## Na4Sb2O5 (P1, triclinic)
r2SCAN meta-GGA results
bulk modulus K: 31 GPa